DFT results

With rev-vdW-DF2, we obtain for acetylacetonate adsorbates on ruthenium (10-11) (1.59 nm² cell, acac: acetylacetonate) a work function (2.5 per nm²) of 3.64 eV, a mean Bader charge per adsorbate (2.5 per nm²) of -1.03 e, a work function (3.2 per nm²) of 3.19 eV, a mean Bader charge per adsorbate (3.2 per nm²) of -0.84 e, a work function (3.8 per nm²) of 2.92 eV and a mean Bader charge per adsorbate (3.8 per nm²) of -0.77 e. Calculations on NO* on Mo(110) (slab cell with a surface area of 1.12 nm²) with rev-vdW-DF2 yield a work function (0.9 per nm²) of 4.97 eV, a mean Bader charge per adsorbate (0.9 per nm²) of -1.42 e, a work function (3.6 per nm²) of 5.36 eV, a mean Bader charge per adsorbate (3.6 per nm²) of -1.40 e, a work function (5.3 per nm²) of 5.62 eV and a mean Bader charge per adsorbate (5.3 per nm²) of -1.36 e. Calculations on pseudomorphic Ni/Cu(111) (1 ML) with r²SCAN+rVV10 yield a work function of 4.97 eV, a shortest distance from the first layer to substrate Cu of 2.47 Å, a Bader charge per atom of the first layer of -0.04 e, a magnitude of the top layer's Hirshfeld spin moment per atom of 0.71 μB and a top layer's d-band centre relative to the Fermi level of -1.49 eV. Calculations on a freestanding 2.18 nm (111) film of NiSi2 [Fm-3m] (21 atomic layers, Si termination top and bottom, bulk-truncated d12(Si–Ni) = 0.78 Å) with PBEsol on rescaled r²SCAN geometries (remark: this method missed its lab check on elements' work functions) yield a work function of 4.56 eV. Calculations on a freestanding 0.84 nm (110) film of AlRu [Pm-3m] (4-atomic-layer-thick film) with RPBE on rescaled r²SCAN geometries (remark: this method missed its lab check on elements' work functions) yield a work function of 4.56 eV. With rev-vdW-DF2, we obtain for atomic C adlayer on Si-terminated Mo5Si3(110) (slab cell with a surface area of 1.01 nm²) (remark: the surface itself rearranges) a work function (8.0 per nm²) of 5.01 eV, a mean Bader charge per adsorbate (8.0 per nm²) of -1.93 e, a work function (9.9 per nm²) of 4.88 eV, a mean Bader charge per adsorbate (9.9 per nm²) of -1.92 e, a work function (11.9 per nm²) of 5.41 eV and a mean Bader charge per adsorbate (11.9 per nm²) of -1.77 e. Calculations on an adlayer of SiH on Si-terminated IrSi(011) (axes b < a < c) (slab cell with a surface area of 1.57 nm²) with rev-vdW-DF2 (remark: at best metastable in rev-vdW-DF2; lies above a mixture of thinner and denser layers in rev-vdW-DF2) yield a work function (11.4 per nm²) of 4.40 eV and a mean Bader charge per adsorbate (11.4 per nm²) of 0.28 e. Calculations on an inhibitor layer of (3-aminopropyl)triethoxysilane (bound by APTES → SiC7H18NO2* + C2H5O*) on clean W(110) surface (1.48 nm² periodic slab, molecular surface concentration 0.7 nm⁻²) with r²SCAN+rVV10 yield a work function of 3.07 eV. With RPBE on rescaled r²SCAN geometries, we obtain for a free-standing 0.46 nm diameter [100] nanowire of NiAl [Pm-3m] (4 atoms per repeat, as Al2Ni2) (remark: this method missed its lab check on elements' work functions; the relaxation wasn't fully converged) a work function of 3.95 eV. With rev-vdW-DF2, we obtain for a layer of adsorbed C2H5C5H4 on a Rh(211) slab (slab cell with a surface area of 1.78 nm²) (remark: at best metastable in rev-vdW-DF2; a forced packing, past saturation) a work function (4.5 per nm²) of 4.03 eV and a mean Bader charge per adsorbate (4.5 per nm²) of -0.24 e. Calculations on pseudomorphic Ir/Al(110) (film thickness of 3 monolayers) with r²SCAN+rVV10 (remark: the first layer mixes with or tears the substrate; a form with a torn or sheared substrate is lower) yield a work function of 5.42 eV, a shortest distance from the first layer to substrate Al of 2.44 Å, a magnitude of the top layer's Hirshfeld spin moment per atom of 0.00 μB and a top layer's d-band centre relative to the Fermi level of -2.16 eV. With rev-vdW-DF2, we obtain for Si-terminated hexagonal MoSi2(10-11) with an adsorbed layer of C6H6 (slab cell with a surface area of 1.07 nm²) (remark: a wider cell binds a lone adsorbate more strongly) a work function (0.9 per nm²) of 4.42 eV and a mean Bader charge per adsorbate (0.9 per nm²) of -2.13 e. With rev-vdW-DF2, we obtain for CH3O(ads) on NiSi(111), mixed Ni–Si termination (slab cell with a surface area of 1.16 nm²) a work function (5.2 per nm²) of 3.89 eV, a mean Bader charge per adsorbate (5.2 per nm²) of -0.81 e, a work function (7.8 per nm²) of 3.40 eV and a mean Bader charge per adsorbate (7.8 per nm²) of -0.81 e. With rev-vdW-DF2, we obtain for CN* on Cu(111) (slab cell with a surface area of 0.9 nm²) (remark: the surface itself rearranges; at best metastable in rev-vdW-DF2) a work function (6.7 per nm²) of 7.12 eV and a mean Bader charge per adsorbate (6.7 per nm²) of -0.57 e. With PBEsol on rescaled r²SCAN geometries, we obtain for a freestanding [110]-oriented nanowire, 1.28 nm in diameter, of Al [Fm-3m] (23 atoms/cell) (remark: this method missed its lab check on elements' work functions) a work function of 4.16 eV. With r²SCAN+rVV10, we obtain for one Rh atom on free-standing graphene with a divacancy rebuilt as three pentagons and three heptagons (where it lands, in a periodic sheet of 70 atoms) a work function (on the atom's side) of 3.99 eV. With rev-vdW-DF2, we obtain for Co/Si-terminated CoSi2(110) with additional Co adatoms on top (slab cell with a surface area of 1.21 nm²) (remark: the surface itself rearranges; lies above a mixture of thinner and denser layers in rev-vdW-DF2) a work function (9.9 per nm²) of 4.63 eV, a mean Bader charge per adsorbate (9.9 per nm²) of -0.25 e, a work function (14.8 per nm²) of 4.80 eV and a mean Bader charge per adsorbate (14.8 per nm²) of -0.17 e. With rev-vdW-DF2, we obtain for the OH adlayer on the Sc/Si-terminated ScSi(010) surface (c < a < b) (slab cell with a surface area of 1.16 nm²) (remark: lies above a mixture of thinner and denser layers in rev-vdW-DF2) a work function (5.2 per nm²) of 3.36 eV and a mean Bader charge per adsorbate (5.2 per nm²) of -0.73 e. Calculations on Ir adatom on free-standing N-doped monovacancy graphene, with the 3 atoms around the C vacancy replaced by N (relaxed adsorbed position, 71 atoms per periodic cell of the sheet) with r²SCAN+rVV10 yield a work function (on the atom's side) of 4.03 eV. Calculations on TiN(100) + 16.8 Cl/nm² (adsorbed on the bare surface) (0.71 nm² slab cell) with rev-vdW-DF2//r²SCAN+rVV10 (remark: a rebuilt layer, which a real surface needn't reach; the slab may be too thin) yield a work function of 6.27 eV and a change in work function from the unmodified surface of 3.08 eV. Calculations on an isolated Mg atom on unsupported graphene with a 21.8° tilt GB made up of five- and seven-membered rings (relaxed adsorbed position, 96 atoms per periodic cell of the sheet) with r²SCAN+rVV10 yield a work function (on the atom's side) of 4.04 eV. With rev-vdW-DF2, we obtain for NH2(ads) on CoAl(110), mixed Al–Co termination (slab cell with a surface area of 0.91 nm²) (remark: the program warned about an electronic state) a work function (6.6 per nm²) of 3.04 eV and a mean Bader charge per adsorbate (6.6 per nm²) of -0.70 e. Calculations on pseudomorphic Ni/TiN(100) with a clean substrate surface (1 ML) with r²SCAN+rVV10 yield a work function of 4.46 eV, a shortest distance from the first layer to substrate N of 1.87 Å, a Bader charge per atom of the first layer of -0.06 e, a magnitude of the top layer's Hirshfeld spin moment per atom of 0.92 μB and a top layer's d-band centre relative to the Fermi level of -1.69 eV. Calculations on Cp-covered Al-terminated Al3Ta(110) (slab cell with a surface area of 1.86 nm²) with rev-vdW-DF2 yield a work function (0.5 per nm²) of 4.04 eV, a mean Bader charge per adsorbate (0.5 per nm²) of -0.76 e, a work function (1.1 per nm²) of 4.07 eV, a mean Bader charge per adsorbate (1.1 per nm²) of -0.76 e, a work function (1.6 per nm²) of 4.14 eV and a mean Bader charge per adsorbate (1.6 per nm²) of -0.77 e. Calculations on a freestanding 1.75 nm (0001) film of MoP [P-6m2] (11-layer slab, P-terminated on both sides) with r²SCAN (remark: this method missed its lab check on elements' work functions) yield a work function of 5.65 eV. With rev-vdW-DF2, we obtain for SiCl adsorbed on Ru/Si-terminated CsCl-type RuSi(110) (slab cell with a surface area of 0.97 nm²) a work function (9.3 per nm²) of 5.11 eV, a mean Bader charge per adsorbate (9.3 per nm²) of 0.25 e, a work function (10.3 per nm²) of 5.50 eV and a mean Bader charge per adsorbate (10.3 per nm²) of 0.18 e. With rev-vdW-DF2, we obtain for the NH3 adlayer on the Si-terminated NbSi2(10-12) surface (slab cell with a surface area of 1.53 nm²) a work function (0.7 per nm²) of 4.39 eV and a mean Bader charge per adsorbate (0.7 per nm²) of 0.05 e. Calculations on a free-standing 1.84 nm thick (110) film of CuAl2 [I4/mcm] (17 atomic layers, both faces Al-terminated and cut 1.35 Å above the next Al layer) with PBEsol on rescaled r²SCAN geometries (remark: this method missed its lab check on elements' work functions) yield a work function of 4.44 eV. With rev-vdW-DF2, we obtain for an adlayer of atomic Ti on Si/Ti-terminated C54-TiSi2(131) (axes a < b < c) (slab cell with a surface area of 1.11 nm²) (remark: lies above a mixture of thinner and denser layers in rev-vdW-DF2) a work function (9.0 per nm²) of 3.92 eV and a mean Bader charge per adsorbate (9.0 per nm²) of 0.44 e. With r²SCAN, we obtain for a freestanding 3.08 nm (100) film of Ir [Fm-3m] (16-atomic-layer-thick film) (remark: this method missed its lab check on elements' work functions) a work function of 5.65 eV. With rev-vdW-DF2, we obtain for an adlayer of CO on Al/Rh-terminated RhAl(110) (1.01 nm² cell) a work function (1.0 per nm²) of 5.16 eV, a mean Bader charge per adsorbate (1.0 per nm²) of -0.19 e, a work function (4.0 per nm²) of 5.33 eV, a mean Bader charge per adsorbate (4.0 per nm²) of -0.19 e, a work function (5.9 per nm²) of 5.34 eV and a mean Bader charge per adsorbate (5.9 per nm²) of -0.18 e. Calculations on an adlayer of SiF on Ni-terminated δ-Ni2Si(100) (axes b < a < c) (1.05 nm² cell) with rev-vdW-DF2 (remark: the surface itself rearranges) yield a work function (12.4 per nm²) of 6.78 eV, a mean Bader charge per adsorbate (12.4 per nm²) of 0.26 e, a work function (13.4 per nm²) of 6.70 eV and a mean Bader charge per adsorbate (13.4 per nm²) of 0.27 e.